crystal & symmetry & case & theory & remark & result & experiment \\
\hline
wurtzite CdSe & P6$_3$mc, #186 & +1.2% biaxial strain in the (0001) plane & PBE & - & directionally averaged hole effective mass (harmonic mean) 0.166 m0; E$_{strained}$ − E$_{unstrained}$ 1.716 meV per atom; average in-plane stress (tensile positive) 0.906 GPa & unstrained CdSe (P63mc): hole mass = 0.6 m_e (density-of-states) \\
GeZr2TiO8 & I-4 & - & WC & - & directionally averaged hole effective mass (harmonic mean) 1.964 m0 & - \\
cubic CaZrO3 & Pm-3m & - & TPSS & doubtful & directionally averaged hole effective mass (harmonic mean) 1.282 m0 & - \\
InGaAl2O6 & R3 & - & PBEsol & doubtful & directionally averaged hole effective mass (harmonic mean) 1.924 m0 & - \\
monoclinic SnGeSi$_8$C$_{10}$ & Pm, #6 & +1.8% shear strain between [001] and [010] & GFN1-xTB (tight binding) & - & directionally averaged hole effective mass (harmonic mean) 1.019 m0; E$_{strained}$ − E$_{unstrained}$ 1.189 meV per atom; τ 1.831 GPa & - \\
orthorhombic In$_2$Ga$_2$P$_3$As & Pmm2, #25 & +1% uniaxial strain along [100] & LDA & - & directionally averaged hole effective mass (harmonic mean) 0.106 m0; E$_{strained}$ − E$_{unstrained}$ 0.760 meV per atom; uniaxial stress (tension positive) 1.059 GPa & - \\
orthorhombic HfZrTi$_2$O$_8$ & C222, #21 & -1% biaxial strain in the (100) plane & GLLB-SC & doubtful & directionally averaged hole effective mass (harmonic mean) 3.139 m0 & - \\
cubic LiCuS & F-43m, #216 & - & PBEsol+U & - & directionally averaged hole effective mass (harmonic mean) 0.427 m0; G$_{Hill}$ 44.10 GPa; VRH Young's modulus 110.0 GPa; elastic stiffness constant C$_{11}$ 120.6 GPa; elastic stiffness constant C$_{12}$ 48.25 GPa & - \\
rhombohedral AlCdInO$_4$ & R3m, #160 & - & PBE & - & directionally averaged hole effective mass (harmonic mean) 2.912 m0 & - \\
monoclinic LaLuSi$_2$O$_7$ & C2, #5 & - & r²SCAN & doubtful & directionally averaged hole effective mass (harmonic mean) 2.556 m0 & - \\
rhombohedral InGaMgO$_4$ & R3m, #160 & - & PBEsol & doubtful & directionally averaged hole effective mass (harmonic mean) 2.872 m0 & - \\
cubic perovskite NaMgF$_3$ & - & - & r²SCAN & doubtful & directionally averaged hole effective mass (harmonic mean) 2.601 m0 & - \\